Computed values

one-shot HSE06 on r2SCAN+rVV10 orbitals and geometries gives a free-standing (001) slab of polar orthorhombic (Pca21) HfO2 with 6 cation layers (polar axis c, 1×2 cell, with 2 × (OH⁻ added on the positive face and H⁺ added on the negative face), doped with 1 Nb for Hf and 1 N for O per 52 Å² cell, dopants in the middle layers) (remark: not checked against measurements) a solution energy (taking up monoclinic NbON and giving off monoclinic HfO2) of 0.576 eV per Nb.